Relaxed structures from a DFT study of AlH3(N(CH3)3) adsorbed on Al-terminated θ-CuAl2(001) precovered with 1.1 iPr-amd per nm²

They can include metastable forms and reference structures, such as a clean host or a free molecule. Learned potentials proposed many of the starting structures, and made any amorphous part.

A slab (Al81C19Cu30H46N5), relaxed in rev-vdW-DF2 with the first 60 atoms held:
181
Lattice="13.5152 0 0 0 13.5152 0 0 0 27.5" pbc="T T F"
Al 2.275 0.068 6
Al 5.474 0.428 6
Al 13.447 2.275 6
Al 3.131 2.635 6
Al 7.681 2.771 6
Al 10.88 3.131 6
Al 5.338 4.978 6
Al 8.537 5.338 6
Al 13.087 5.474 6
Al 2.771 5.834 6
Al 10.744 7.681 6
Al 0.428 8.041 6
Al 4.978 8.177 6
Al 8.177 8.537 6
Al 2.635 10.384 6
Al 5.834 10.744 6
Al 10.384 10.88 6
Al 0.068 11.24 6
Al 8.041 13.087 6
Al 11.24 13.447 6
Cu 0 0 7.218
Cu 9.461 1.352 7.218
Cu 5.406 2.703 7.218
Cu 1.352 4.055 7.218
Cu 10.812 5.406 7.218
Cu 6.758 6.758 7.218
Cu 2.703 8.109 7.218
Cu 12.164 9.461 7.218
Cu 8.109 10.812 7.218
Cu 4.055 12.164 7.218
Al 3.987 0.924 8.435
Al 7.186 1.284 8.435
Al 11.736 1.419 8.435
Al 1.419 1.779 8.435
Al 9.393 3.627 8.435
Al 12.591 3.987 8.435
Al 3.627 4.122 8.435
Al 6.826 4.482 8.435
Al 1.284 6.33 8.435
Al 4.482 6.69 8.435
Al 9.033 6.826 8.435
Al 12.232 7.186 8.435
Al 6.69 9.033 8.435
Al 9.889 9.393 8.435
Al 0.924 9.529 8.435
Al 4.122 9.889 8.435
Al 12.096 11.736 8.435
Al 1.779 12.096 8.435
Al 6.33 12.232 8.435
Al 9.529 12.591 8.435
Cu 0 0 9.653
Cu 9.461 1.352 9.653
Cu 5.406 2.703 9.653
Cu 1.352 4.055 9.653
Cu 10.812 5.406 9.653
Cu 6.758 6.758 9.653
Cu 2.703 8.109 9.653
Cu 12.164 9.461 9.653
Cu 8.109 10.812 9.653
Cu 4.055 12.164 9.653
Al 2.282 0.124 10.793
Al 5.515 0.412 10.788
Al 13.447 2.284 10.819
Al 7.688 2.765 10.776
Al 10.892 3.141 10.816
Al 5.308 4.957 10.772
Al 8.547 5.321 10.814
Al 2.755 5.812 10.765
Al 0.415 8.011 10.789
Al 4.979 8.159 10.842
Al 8.19 8.516 10.81
Al 2.587 10.393 10.794
Al 5.832 10.732 10.824
Al 10.358 10.904 10.791
Al 8.041 13.08 10.848
Al 11.226 13.445 10.777
Al 3.126 2.66 10.853
Al 13.092 5.472 10.851
Al 10.732 7.677 10.886
Al 0.034 11.261 10.882
Cu 5.361 2.746 12.145
Cu 10.834 5.416 12.138
Cu 6.675 6.695 12.123
Cu 2.718 8.076 12.112
Cu 8.053 10.826 12.117
Cu 4.082 12.142 12.123
Cu 13.507 0.029 12.166
Cu 9.456 1.286 12.162
Cu 1.359 4.032 12.154
Cu 12.123 9.525 12.15
Al 3.884 0.922 12.977
Al 7.109 1.219 13.006
Al 11.777 1.623 12.967
Al 7.036 4.381 12.965
Al 4.313 6.271 12.975
Al 4.199 9.815 13.011
Al 11.7 11.905 13.019
Al 1.249 6.348 13.066
Al 6.698 8.974 13.116
Al 9.798 9.348 13.059
Al 0.935 9.524 13.097
Al 1.761 12.033 13.05
Al 8.867 6.813 13.209
Al 12.322 7.314 13.18
Al 1.344 1.812 13.324
Al 9.491 3.512 13.269
Al 12.666 4.104 13.276
Al 6.276 12.161 13.315
Al 9.098 12.604 13.493
Al 3.426 3.752 13.571
Al 10.732 5.57 14.692
H 11.688 7.067 14.786
H 10.06 3.892 14.891
H 12.292 4.734 14.926
H 13.238 0.669 14.98
H 4.333 11.703 15.024
H 5.665 4.766 15.21
N 1.29 1.937 15.278
N 6.345 11.953 15.257
N 8.606 12.541 15.397
H 10.383 0.038 15.461
N 3.122 3.393 15.512
H 5.804 3.087 15.804
H 3.57 6.139 15.792
H 4.563 0.405 15.893
C 0.236 1.074 15.871
C 5.01 11.792 15.895
H 1.493 12.827 15.924
C 2.137 2.636 16.043
C 7.462 12.128 15.976
C 5.468 4.102 16.068
H 11.696 1.746 16.173
H 8.106 5.972 16.224
H 5.252 9.65 16.227
H 10.999 11.389 16.216
C 9.701 13.118 16.221
H 9.577 7.906 16.294
H 8.793 1.56 16.376
C 3.997 4.117 16.478
H 12.898 2.937 16.648
C 4.559 13.077 16.605
C 0.772 13.34 16.579
C 12.676 1.861 16.656
H 8.722 4.362 16.681
C 3.499 5.547 16.718
N 10.157 5.919 16.727
H 3.679 10.309 16.717
C 4.762 10.511 16.708
H 13.46 12.638 16.759
H 6.075 4.465 16.913
C 8.77 5.434 16.916
H 11.237 7.733 16.921
H 2.445 5.558 17.038
C 10.206 7.371 17.022
C 10.577 12.092 16.953
H 3.533 12.951 16.978
C 9.224 0.804 17.054
H 3.972 3.583 17.435
H 11.005 4.112 17.409
C 7.441 11.746 17.443
H 11.411 12.611 17.448
H 1.259 0.032 17.543
H 12.102 5.523 17.454
H 4.106 6.043 17.493
H 7.46 10.645 17.497
H 5.197 13.356 17.457
H 10.072 1.26 17.584
C 2.006 2.565 17.556
C 11.07 5.186 17.628
H 12.585 1.526 17.702
H 10.052 11.504 17.717
H 8.462 0.553 17.803
H 5.095 10.572 17.752
H 1.097 2.055 17.864
H 2.858 2.018 17.991
H 1.991 3.569 18.001
H 8.448 5.607 17.958
H 9.841 7.559 18.047
H 6.535 12.082 17.951
H 8.298 12.119 17.997
H 10.797 5.364 18.683

A slab (Al81C19Cu30H46N5), relaxed in rev-vdW-DF2 with the first 60 atoms held:
181
Lattice="13.5152 0 0 0 13.5152 0 0 0 27.5" pbc="T T F"
Al 2.275 0.068 6
Al 5.474 0.428 6
Al 13.447 2.275 6
Al 3.131 2.635 6
Al 7.681 2.771 6
Al 10.88 3.131 6
Al 5.338 4.978 6
Al 8.537 5.338 6
Al 13.087 5.474 6
Al 2.771 5.834 6
Al 10.744 7.681 6
Al 0.428 8.041 6
Al 4.978 8.177 6
Al 8.177 8.537 6
Al 2.635 10.384 6
Al 5.834 10.744 6
Al 10.384 10.88 6
Al 0.068 11.24 6
Al 8.041 13.087 6
Al 11.24 13.447 6
Cu 0 0 7.218
Cu 9.461 1.352 7.218
Cu 5.406 2.703 7.218
Cu 1.352 4.055 7.218
Cu 10.812 5.406 7.218
Cu 6.758 6.758 7.218
Cu 2.703 8.109 7.218
Cu 12.164 9.461 7.218
Cu 8.109 10.812 7.218
Cu 4.055 12.164 7.218
Al 3.987 0.924 8.435
Al 7.186 1.284 8.435
Al 11.736 1.419 8.435
Al 1.419 1.779 8.435
Al 9.393 3.627 8.435
Al 12.591 3.987 8.435
Al 3.627 4.122 8.435
Al 6.826 4.482 8.435
Al 1.284 6.33 8.435
Al 4.482 6.69 8.435
Al 9.033 6.826 8.435
Al 12.232 7.186 8.435
Al 6.69 9.033 8.435
Al 9.889 9.393 8.435
Al 0.924 9.529 8.435
Al 4.122 9.889 8.435
Al 12.096 11.736 8.435
Al 1.779 12.096 8.435
Al 6.33 12.232 8.435
Al 9.529 12.591 8.435
Cu 0 0 9.653
Cu 9.461 1.352 9.653
Cu 5.406 2.703 9.653
Cu 1.352 4.055 9.653
Cu 10.812 5.406 9.653
Cu 6.758 6.758 9.653
Cu 2.703 8.109 9.653
Cu 12.164 9.461 9.653
Cu 8.109 10.812 9.653
Cu 4.055 12.164 9.653
Al 2.284 0.123 10.799
Al 5.508 0.412 10.784
Al 13.449 2.284 10.823
Al 7.688 2.763 10.779
Al 10.892 3.14 10.815
Al 5.308 4.956 10.774
Al 8.547 5.32 10.812
Al 13.094 5.474 10.849
Al 2.757 5.811 10.765
Al 0.415 8.013 10.789
Al 4.982 8.16 10.834
Al 8.194 8.516 10.806
Al 2.583 10.397 10.792
Al 5.835 10.736 10.825
Al 10.36 10.907 10.791
Al 8.038 13.081 10.846
Al 11.226 13.448 10.782
Al 3.127 2.658 10.859
Al 10.735 7.678 10.886
Al 0.031 11.265 10.885
Cu 5.363 2.745 12.146
Cu 10.836 5.419 12.136
Cu 6.678 6.693 12.12
Cu 2.716 8.077 12.108
Cu 8.056 10.827 12.116
Cu 4.083 12.14 12.127
Cu 13.509 0.034 12.172
Cu 9.447 1.288 12.164
Cu 1.359 4.032 12.153
Cu 12.124 9.528 12.15
Al 3.899 0.916 12.996
Al 7.09 1.192 13
Al 11.774 1.626 12.968
Al 7.039 4.38 12.965
Al 4.317 6.285 12.969
Al 4.205 9.808 12.992
Al 11.702 11.906 13.028
Al 1.253 6.347 13.066
Al 6.701 8.971 13.103
Al 9.801 9.354 13.061
Al 0.937 9.53 13.095
Al 1.765 12.04 13.058
Al 8.871 6.819 13.202
Al 12.329 7.316 13.175
Al 1.356 1.815 13.329
Al 9.496 3.517 13.268
Al 12.667 4.106 13.275
Al 6.273 12.136 13.342
Al 9.097 12.606 13.49
Al 3.433 3.768 13.563
Al 10.737 5.58 14.689
H 11.695 7.074 14.781
H 10.06 3.907 14.891
H 12.294 4.742 14.924
H 13.226 0.718 15.002
H 4.432 11.308 15.059
H 5.675 4.799 15.199
N 1.297 1.969 15.283
N 6.379 11.87 15.285
H 10.318 0.202 15.39
N 8.592 12.617 15.39
N 3.132 3.424 15.506
H 5.812 3.122 15.8
H 3.576 6.174 15.769
C 0.237 1.122 15.886
C 5.094 11.486 15.928
H 1.463 12.856 15.923
C 2.146 2.671 16.042
C 7.48 12.151 15.993
H 4.288 13.503 15.977
H 8.639 1.722 16.128
C 5.477 4.138 16.059
H 11.707 1.815 16.201
H 8.109 6.011 16.212
H 5.685 9.406 16.176
C 9.641 13.32 16.175
H 9.595 7.933 16.28
H 10.969 11.626 16.375
C 4.006 4.156 16.466
H 12.924 3.002 16.645
C 0.77 13.387 16.594
C 12.693 1.929 16.673
H 8.712 4.399 16.677
C 3.506 5.586 16.698
N 10.158 5.945 16.721
H 4.042 9.782 16.729
C 5.077 10.159 16.701
C 4.43 12.655 16.667
H 13.454 12.701 16.811
C 9.089 1.054 16.881
H 6.083 4.504 16.903
C 8.767 5.47 16.908
H 11.251 7.75 16.913
H 2.452 5.599 17.018
C 10.217 7.397 17.011
H 3.44 12.341 17.028
C 10.546 12.414 17.019
H 9.903 1.6 17.382
H 3.98 3.628 17.428
H 10.991 4.134 17.413
H 11.379 13.008 17.421
H 1.296 0.083 17.537
H 12.098 5.537 17.456
H 4.112 6.088 17.47
C 7.5 11.847 17.477
H 5.004 13.018 17.533
H 8.322 0.837 17.637
C 2.02 2.608 17.556
C 11.063 5.208 17.628
H 7.819 10.799 17.602
H 12.608 1.612 17.726
H 5.428 10.239 17.738
H 1.115 2.097 17.871
H 8.443 5.648 17.949
H 10.047 11.931 17.867
H 6.519 11.951 17.939
H 2.875 2.065 17.99
H 2.004 3.614 17.996
H 9.851 7.591 18.035
H 8.2 12.471 18.029
H 10.788 5.392 18.682

A slab (Al81C19Cu30H46N5), relaxed in rev-vdW-DF2 with the first 60 atoms held:
181
Lattice="13.5152 0 0 0 13.5152 0 0 0 27.5" pbc="T T F"
Al 2.275 0.068 6
Al 5.474 0.428 6
Al 13.447 2.275 6
Al 3.131 2.635 6
Al 7.681 2.771 6
Al 10.88 3.131 6
Al 5.338 4.978 6
Al 8.537 5.338 6
Al 13.087 5.474 6
Al 2.771 5.834 6
Al 10.744 7.681 6
Al 0.428 8.041 6
Al 4.978 8.177 6
Al 8.177 8.537 6
Al 2.635 10.384 6
Al 5.834 10.744 6
Al 10.384 10.88 6
Al 0.068 11.24 6
Al 8.041 13.087 6
Al 11.24 13.447 6
Cu 0 0 7.218
Cu 9.461 1.352 7.218
Cu 5.406 2.703 7.218
Cu 1.352 4.055 7.218
Cu 10.812 5.406 7.218
Cu 6.758 6.758 7.218
Cu 2.703 8.109 7.218
Cu 12.164 9.461 7.218
Cu 8.109 10.812 7.218
Cu 4.055 12.164 7.218
Al 3.987 0.924 8.435
Al 7.186 1.284 8.435
Al 11.736 1.419 8.435
Al 1.419 1.779 8.435
Al 9.393 3.627 8.435
Al 12.591 3.987 8.435
Al 3.627 4.122 8.435
Al 6.826 4.482 8.435
Al 1.284 6.33 8.435
Al 4.482 6.69 8.435
Al 9.033 6.826 8.435
Al 12.232 7.186 8.435
Al 6.69 9.033 8.435
Al 9.889 9.393 8.435
Al 0.924 9.529 8.435
Al 4.122 9.889 8.435
Al 12.096 11.736 8.435
Al 1.779 12.096 8.435
Al 6.33 12.232 8.435
Al 9.529 12.591 8.435
Cu 0 0 9.653
Cu 9.461 1.352 9.653
Cu 5.406 2.703 9.653
Cu 1.352 4.055 9.653
Cu 10.812 5.406 9.653
Cu 6.758 6.758 9.653
Cu 2.703 8.109 9.653
Cu 12.164 9.461 9.653
Cu 8.109 10.812 9.653
Cu 4.055 12.164 9.653
Al 2.283 0.124 10.796
Al 5.512 0.412 10.784
Al 13.449 2.283 10.822
Al 7.689 2.767 10.776
Al 10.893 3.141 10.815
Al 5.308 4.958 10.773
Al 8.548 5.323 10.814
Al 2.756 5.812 10.765
Al 0.416 8.012 10.789
Al 4.981 8.16 10.839
Al 8.192 8.517 10.809
Al 2.586 10.395 10.793
Al 5.835 10.734 10.826
Al 10.359 10.905 10.792
Al 8.04 13.081 10.847
Al 11.226 13.446 10.781
Al 3.127 2.659 10.856
Al 13.094 5.472 10.851
Al 10.733 7.678 10.887
Al 0.033 11.263 10.883
Cu 5.363 2.747 12.144
Cu 10.836 5.418 12.137
Cu 6.678 6.695 12.123
Cu 2.718 8.076 12.11
Cu 12.124 9.527 12.15
Cu 8.057 10.828 12.117
Cu 4.084 12.14 12.126
Cu 13.509 0.031 12.169
Cu 9.452 1.291 12.161
Cu 1.36 4.031 12.155
Al 3.895 0.918 12.986
Al 7.1 1.207 12.999
Al 11.776 1.624 12.968
Al 7.039 4.381 12.963
Al 4.315 6.276 12.974
Al 4.204 9.811 13.002
Al 11.703 11.904 13.025
Al 1.254 6.347 13.068
Al 6.702 8.974 13.111
Al 9.8 9.35 13.061
Al 0.937 9.525 13.096
Al 1.764 12.034 13.054
Al 8.869 6.814 13.211
Al 12.328 7.315 13.176
Al 1.352 1.811 13.327
Al 9.496 3.517 13.269
Al 12.667 4.105 13.277
Al 6.276 12.151 13.329
Al 9.102 12.61 13.488
Al 3.432 3.755 13.568
Al 10.736 5.578 14.692
H 11.695 7.073 14.781
H 10.061 3.902 14.892
H 12.294 4.739 14.925
H 13.224 0.703 14.995
H 4.39 11.472 15.049
H 5.685 4.761 15.2
N 1.3 1.945 15.282
N 6.369 11.919 15.273
H 10.335 0.183 15.401
N 8.598 12.615 15.387
N 3.14 3.392 15.51
H 5.823 3.077 15.785
H 3.592 6.134 15.797
H 4.373 0.171 15.924
C 0.238 1.098 15.882
C 5.06 11.623 15.917
H 1.469 12.833 15.912
C 2.156 2.635 16.044
C 7.474 12.172 15.985
C 5.492 4.092 16.055
H 8.675 1.703 16.177
H 11.719 1.823 16.192
H 8.124 6.008 16.235
H 5.515 9.514 16.209
C 9.658 13.292 16.181
H 9.616 7.928 16.299
H 10.993 11.598 16.328
C 4.023 4.11 16.473
C 4.475 12.848 16.635
C 0.763 13.353 16.579
C 12.701 1.905 16.677
H 12.953 2.974 16.681
H 8.726 4.393 16.692
C 3.529 5.539 16.722
N 10.176 5.936 16.73
H 3.897 10.007 16.744
C 4.954 10.314 16.715
H 13.444 12.661 16.767
C 9.123 1.017 16.915
H 6.105 4.45 16.898
C 8.785 5.465 16.925
H 11.277 7.737 16.919
C 10.242 7.387 17.024
C 10.559 12.357 16.999
H 3.474 12.605 17.02
H 2.478 5.55 17.051
H 9.944 1.546 17.421
H 4.002 3.572 17.429
H 11.009 4.12 17.407
H 12.12 5.519 17.448
H 11.384 12.938 17.437
H 1.268 0.033 17.536
H 4.143 6.033 17.492
C 7.481 11.854 17.467
H 5.086 13.199 17.481
C 2.042 2.552 17.558
C 11.086 5.193 17.626
H 7.7 10.778 17.576
H 8.358 0.793 17.671
H 12.601 1.562 17.72
H 5.305 10.392 17.753
H 10.052 11.835 17.819
H 1.136 2.042 17.872
H 6.517 12.043 17.941
H 2.897 1.998 17.977
H 2.034 3.551 18.013
H 8.469 5.641 17.969
H 8.241 12.402 18.019
H 9.884 7.579 18.051
H 10.82 5.373 18.683

A slab (Al81C19Cu30H46N5), relaxed in rev-vdW-DF2 with the first 60 atoms held:
181
Lattice="13.5152 0 0 0 13.5152 0 0 0 27.5" pbc="T T F"
Al 2.275 0.068 6
Al 5.474 0.428 6
Al 13.447 2.275 6
Al 3.131 2.635 6
Al 7.681 2.771 6
Al 10.88 3.131 6
Al 5.338 4.978 6
Al 8.537 5.338 6
Al 13.087 5.474 6
Al 2.771 5.834 6
Al 10.744 7.681 6
Al 0.428 8.041 6
Al 4.978 8.177 6
Al 8.177 8.537 6
Al 2.635 10.384 6
Al 5.834 10.744 6
Al 10.384 10.88 6
Al 0.068 11.24 6
Al 8.041 13.087 6
Al 11.24 13.447 6
Cu 0 0 7.218
Cu 9.461 1.352 7.218
Cu 5.406 2.703 7.218
Cu 1.352 4.055 7.218
Cu 10.812 5.406 7.218
Cu 6.758 6.758 7.218
Cu 2.703 8.109 7.218
Cu 12.164 9.461 7.218
Cu 8.109 10.812 7.218
Cu 4.055 12.164 7.218
Al 3.987 0.924 8.435
Al 7.186 1.284 8.435
Al 11.736 1.419 8.435
Al 1.419 1.779 8.435
Al 9.393 3.627 8.435
Al 12.591 3.987 8.435
Al 3.627 4.122 8.435
Al 6.826 4.482 8.435
Al 1.284 6.33 8.435
Al 4.482 6.69 8.435
Al 9.033 6.826 8.435
Al 12.232 7.186 8.435
Al 6.69 9.033 8.435
Al 9.889 9.393 8.435
Al 0.924 9.529 8.435
Al 4.122 9.889 8.435
Al 12.096 11.736 8.435
Al 1.779 12.096 8.435
Al 6.33 12.232 8.435
Al 9.529 12.591 8.435
Cu 0 0 9.653
Cu 9.461 1.352 9.653
Cu 5.406 2.703 9.653
Cu 1.352 4.055 9.653
Cu 10.812 5.406 9.653
Cu 6.758 6.758 9.653
Cu 2.703 8.109 9.653
Cu 12.164 9.461 9.653
Cu 8.109 10.812 9.653
Cu 4.055 12.164 9.653
Al 2.252 0.103 10.801
Al 5.488 0.436 10.831
Al 3.13 2.649 10.797
Al 10.943 3.119 10.769
Al 5.308 4.972 10.793
Al 8.542 5.302 10.796
Al 13.111 5.48 10.816
Al 2.785 5.828 10.849
Al 10.752 7.683 10.828
Al 0.45 8.039 10.823
Al 8.192 8.548 10.821
Al 2.629 10.386 10.839
Al 5.816 10.746 10.808
Al 10.387 10.927 10.781
Al 0.068 11.257 10.837
Al 8.04 13.1 10.841
Al 11.23 13.454 10.794
Al 13.476 2.28 10.865
Al 7.678 2.748 10.85
Al 4.969 8.204 10.87
Cu 9.439 1.35 12.119
Cu 1.35 4.064 12.14
Cu 10.9 5.395 12.147
Cu 6.787 6.795 12.122
Cu 2.732 8.097 12.126
Cu 12.169 9.51 12.141
Cu 8.133 10.865 12.131
Cu 4.018 12.248 12.111
Cu 13.512 0.027 12.162
Cu 5.449 2.649 12.165
Al 3.657 1.067 13.023
Al 11.726 1.575 13
Al 6.912 4.494 13.017
Al 12.436 7.173 12.989
Al 6.585 9.136 13.031
Al 9.87 9.343 13.044
Al 11.787 11.863 13.021
Al 1.725 11.97 13.042
Al 6.316 12.362 13.012
Al 9.426 3.652 13.056
Al 3.664 4.123 13.091
Al 9.08 6.837 13.086
Al 1.409 6.274 13.244
Al 4.589 6.59 13.17
Al 0.872 9.482 13.254
Al 4.064 10.088 13.273
Al 7.268 1.359 13.374
Al 12.684 4.11 13.377
Al 9.252 12.768 13.446
Al 1.118 1.972 13.461
Al 2.872 8.188 14.705
H 4.394 7.254 14.777
H 2.046 6.617 14.877
H 1.196 8.851 14.852
H 1.073 0.14 15.116
H 11.636 5.704 15.143
H 9.151 10.9 15.089
H 6.211 2.926 15.154
N 7.509 1.364 15.329
N 0.572 2.105 15.346
N 12.895 4.114 15.334
N 8.719 12.878 15.336
H 8.254 3.957 15.923
C 8.091 0.355 15.996
C 0.884 0.798 15.992
C 6.72 2.432 16.005
C 13.456 3.095 16.003
C 12.097 5.179 16.002
C 8.983 11.554 15.971
H 0.192 6.632 16.053
H 6.86 11.106 16.098
H 11.126 11.799 16.144
H 12.292 0.29 16.162
H 2.989 1.224 16.16
H 10.476 3.779 16.373
H 5.144 1.013 16.497
H 5.271 8.597 16.54
H 4.424 10.162 16.498
C 13.231 0.121 16.713
C 7.553 3.535 16.657
C 12.916 6.258 16.718
H 7.931 9.824 16.708
C 7.779 10.915 16.674
H 13.411 12.549 16.733
C 2.198 0.773 16.773
C 10.908 4.68 16.832
H 10.128 5.457 16.841
N 3.173 8.484 16.808
H 2.024 10.257 16.829
C 10.289 11.451 16.764
C 5.574 1.94 16.9
H 4.78 2.704 16.907
H 6.883 4.348 16.983
H 4.031 6.566 17.03
H 12.252 7.104 16.962
C 4.465 9.186 16.999
H 10.473 10.393 17.015
H 2.482 13.243 16.979
H 2.275 6.641 17.336
H 1.124 8.778 17.258
C 2.08 9.304 17.376
C 8.021 0.313 17.507
C 13.346 3.034 17.51
H 8.125 3.2 17.535
C 3.228 7.166 17.48
H 2.158 1.305 17.735
H 13.372 5.914 17.658
H 7.634 11.262 17.706
H 10.29 12.023 17.704
H 13.097 0.452 17.752
H 12.396 2.571 17.814
H 7.069 13.398 17.847
H 8.097 1.32 17.925
H 5.873 1.767 17.943
H 0.647 2.453 17.942
H 13.379 4.037 17.943
H 11.162 4.455 17.877
H 8.834 13.228 17.92
H 4.665 9.321 18.077
H 2.268 9.5 18.447
H 3.422 7.295 18.559

A slab (Al81C19Cu30H46N5), relaxed in rev-vdW-DF2 with the first 60 atoms held:
181
Lattice="13.5152 0 0 0 13.5152 0 0 0 27.5" pbc="T T F"
Al 2.275 0.068 6
Al 5.474 0.428 6
Al 13.447 2.275 6
Al 3.131 2.635 6
Al 7.681 2.771 6
Al 10.88 3.131 6
Al 5.338 4.978 6
Al 8.537 5.338 6
Al 13.087 5.474 6
Al 2.771 5.834 6
Al 10.744 7.681 6
Al 0.428 8.041 6
Al 4.978 8.177 6
Al 8.177 8.537 6
Al 2.635 10.384 6
Al 5.834 10.744 6
Al 10.384 10.88 6
Al 0.068 11.24 6
Al 8.041 13.087 6
Al 11.24 13.447 6
Cu 0 0 7.218
Cu 9.461 1.352 7.218
Cu 5.406 2.703 7.218
Cu 1.352 4.055 7.218
Cu 10.812 5.406 7.218
Cu 6.758 6.758 7.218
Cu 2.703 8.109 7.218
Cu 12.164 9.461 7.218
Cu 8.109 10.812 7.218
Cu 4.055 12.164 7.218
Al 3.987 0.924 8.435
Al 7.186 1.284 8.435
Al 11.736 1.419 8.435
Al 1.419 1.779 8.435
Al 9.393 3.627 8.435
Al 12.591 3.987 8.435
Al 3.627 4.122 8.435
Al 6.826 4.482 8.435
Al 1.284 6.33 8.435
Al 4.482 6.69 8.435
Al 9.033 6.826 8.435
Al 12.232 7.186 8.435
Al 6.69 9.033 8.435
Al 9.889 9.393 8.435
Al 0.924 9.529 8.435
Al 4.122 9.889 8.435
Al 12.096 11.736 8.435
Al 1.779 12.096 8.435
Al 6.33 12.232 8.435
Al 9.529 12.591 8.435
Cu 0 0 9.653
Cu 9.461 1.352 9.653
Cu 5.406 2.703 9.653
Cu 1.352 4.055 9.653
Cu 10.812 5.406 9.653
Cu 6.758 6.758 9.653
Cu 2.703 8.109 9.653
Cu 12.164 9.461 9.653
Cu 8.109 10.812 9.653
Cu 4.055 12.164 9.653
Al 2.248 0.063 10.85
Al 5.505 0.427 10.775
Al 3.109 2.588 10.777
Al 7.682 2.762 10.832
Al 10.927 3.11 10.78
Al 5.289 4.988 10.801
Al 8.534 5.315 10.785
Al 13.115 5.516 10.793
Al 2.744 5.828 10.842
Al 10.748 7.711 10.834
Al 4.977 8.206 10.808
Al 8.198 8.548 10.801
Al 2.584 10.409 10.774
Al 5.832 10.747 10.81
Al 10.38 10.93 10.766
Al 0.053 11.268 10.838
Al 8.04 13.108 10.832
Al 11.221 13.448 10.78
Al 13.476 2.247 10.87
Al 0.425 8.07 10.857
Cu 9.421 1.363 12.107
Cu 5.456 2.693 12.134
Cu 10.837 5.468 12.127
Cu 6.733 6.787 12.115
Cu 2.677 8.128 12.135
Cu 12.162 9.53 12.143
Cu 8.122 10.893 12.143
Cu 3.996 12.165 12.119
Cu 13.5 13.51 12.15
Cu 1.342 3.978 12.177
Al 3.881 0.999 12.972
Al 9.414 3.656 13.046
Al 12.524 3.898 13.004
Al 6.928 4.507 12.997
Al 9.021 6.91 13.037
Al 0.998 9.821 13.032
Al 4.182 9.873 13.027
Al 11.752 11.874 13.019
Al 6.305 12.4 12.967
Al 11.666 1.392 13.105
Al 3.632 4.105 13.084
Al 1.179 6.336 13.077
Al 4.433 6.621 13.07
Al 6.685 9.079 13.089
Al 9.861 9.408 13.051
Al 12.243 7.266 13.177
Al 7.237 1.393 13.34
Al 1.321 1.729 13.416
Al 1.818 12.385 13.419
Al 9.209 12.824 13.464
H 11.676 7.635 14.896
H 6.183 3.033 15.057
H 2.842 10.931 15.12
N 7.382 1.402 15.296
H 0.071 3.169 15.277
H 9.761 11.249 15.267
N 2.05 12.798 15.325
N 1.156 1.442 15.368
H 10.536 5.46 15.403
N 8.749 13.022 15.372
H 4.728 12.402 15.662
C 6.568 2.474 15.932
C 1.639 0.363 16.009
C 7.993 0.429 15.992
H 4.736 1.309 16.032
H 2.318 3.806 16.013
C 2.719 11.632 15.972
C 0.532 2.578 16.096
H 8.229 3.845 16.067
C 9.366 11.875 16.095
H 9.254 7.309 16.201
H 7.488 10.784 16.219
H 11.323 12.786 16.228
H 11.989 4.918 16.283
H 12.114 1.639 16.378
C 10.946 5.241 16.399
Al 12.244 7.781 16.435
C 4.154 11.887 16.45
H 0.818 10.785 16.614
H 4.643 10.918 16.638
C 5.294 2.024 16.657
C 7.397 3.509 16.703
C 1.529 3.553 16.739
H 0.122 7.059 16.738
H 4.648 2.904 16.807
C 8.394 10.94 16.826
H 6.765 4.385 16.925
H 10.358 4.434 16.869
H 8.886 9.963 16.949
C 10.618 12.258 16.891
C 12.861 2.179 16.982
H 1.012 4.491 16.999
H 2.247 9.813 17.033
C 1.859 10.842 16.968
H 11.864 9.178 17.119
N 10.903 6.468 17.236
C 9.527 7.025 17.23
H 11.115 11.345 17.254
H 12.381 3.083 17.382
H 4.224 12.479 17.375
C 1.732 0.342 17.52
C 7.752 0.319 17.482
H 5.47 1.567 17.641
H 8.81 6.272 17.601
H 7.806 3.14 17.656
H 2.013 3.173 17.651
H 6.86 13.213 17.66
H 13.129 1.552 17.839
H 8.096 11.287 17.824
H 10.416 12.906 17.756
H 2.655 13.37 17.843
H 1.714 1.343 17.948
H 7.572 1.294 17.935
H 9.494 7.915 17.872
H 0.893 13.284 17.941
H 1.863 11.262 17.983
H 8.593 13.369 17.998
H 12.323 5.719 18.612
C 11.311 6.145 18.623
H 10.61 5.417 19.066
H 11.312 7.062 19.227
